| Crystal | Space group | System | Functional | Remark | Result |
|---|---|---|---|---|---|
| amorphous Ga-Zn oxide (Ga:Zn = 1:1) | - | O atom (bonded to 2 Ga and 1 Zn; 2.01 Å from the defect) at an O vacancy (charge +2; the missing O was bonded to 1 Ga and 3 Zn; nearest metals Ga at 2.1 Å, Zn at 2.2 Å, Zn at 2.2 Å, Zn at 2.2 Å and Ga at 3.0 Å) | r2SCAN meta-GGA | such values missed their lab check; a learned potential made the glass; includes a lasting rearrangement of the glass | electric quadrupole coupling constant C_Q of the O-17 nucleus 5.25 MHz; asymmetry parameter η of the electric field gradient tensor 0.66 |
| O-substituted monolayer MoS₂ (2.9 S replaced per nm², 2 O per replaced S) | - | reaction S(surface) + 2 H2O(g) → 2 O(surface) + H2S(g) + H2(g), A = 1.40 nm² per surface cell | HSE06//r2SCAN+rVV10 | not checked against measurements; a rebuilt layer, which a real surface needn't reach; this coverage is unstable against its neighbours, or a lower structure was missed | mean energy change of the reaction on going from zero to this coverage 3.68 eV; mean reaction energy between 0.7 nm⁻² and this coverage 3.68 eV |
| amorphous phase of In-Ga-Zn-O with 4:1:1 cation stoichiometry | - | O atom (bonded to 4 In; to 3 In without the defect; 2.47 Å from the defect) at an O vacancy holding two H (charge 0; as two H on metals; the missing O was bonded to 4 In; nearest metals In at 2.2 Å, In at 2.2 Å, In at 2.2 Å, In at 2.3 Å and In at 3.7 Å) | LAK on r2SCAN geometries | such values missed their lab check; a learned potential made the glass; includes a lasting rearrangement of the glass | electric quadrupole coupling constant C_Q of the O-17 nucleus 2.47 MHz |
| a-HfO₂ (6.7 OH/nm²) | - | reaction Mo(CO)6 → Mo(CO)5* + CO, slab cell with a surface area of 1.19 nm² | ωB97M-V//r2SCAN+rVV10 | r2SCAN+rVV10 missed its lab check on barriers; one patch of a glass that a learned potential made | barrier height measured from the adsorbed state 1.16 eV; E_TS − E(separated reactants) 0.35 eV |
| decomposition CH₃CH₂CH* → CH₃CH₂C* + H* over Al-terminated γ-TiAl(110) | - | - | rev-vdW-DF2 | - | C-H bond length in the transition state (breaking bond) 1.62 angstrom; magnitude of the imaginary frequency at the transition state in the rigid-slab approximation 932 cm⁻¹; total net Bader charge of the adsorbed species in the TS geometry -1.98 e; zero-point energy contribution to the forward activation barrier -0.15 eV |
| gas-phase protolysis Ru(C2H5)Cp(CO)2 + CH3OH → Ru(CH3O)Cp(CO)2 + C2H6 | - | - | ωB97X-D3(BJ) | - | reaction entropy ΔS_r (298 K, 1 bar) -15.3 J/(mol K); change in zero-point energy on reaction -2.7 kJ mol⁻¹ |
| TiSi2 | Cmcm | randomly placed Si vacancies, 3.0 per 100 lattice sites, or 5% of the Si sites | r2SCAN on PBEsol geometries | - | approx. Ti share of PDOS(E_F) 86 %; approx. Si share of PDOS(E_F) 14 % |
| gas-phase dissociation Mg(O2CH)2⁺ (rearranged) → Mg(O2CH)⁺ + O2CH | - | - | ωB97M-V//ωB97X-D3(BJ) | not checked against measurements | 0 K dissociation energy 2.11 eV |